r2SCAN ΔSCF predicts that an O atom (of a hydroxyl; neighbours Ga at 1.99 Å (which has 3 O), Zn at 2.01 Å (4 O), Zn at 2.08 Å (4 O); H at 1.033 Å; 1.03 Å from the defect) at interstitial H (charge -1; as a hydroxyl; nearest metals Ga at 2.4 Å, Zn at 2.5 Å, Zn at 2.5 Å, Zn at 2.7 Å and Zn at 2.7 Å) in amorphous Ga-Zn-O with Ga:Zn = 1:2 (remark: a learned potential made the glass; metals trap two of the electrons, and in HSE06 such forms are almost never as stable as charge +1; includes a lasting rearrangement of the glass; without the cell's charged background, about 0.2 eV higher per unit of positive charge) has a core-level O 1s binding-energy shift (relative to its element's mean in the defect-free film) of 1.00 eV.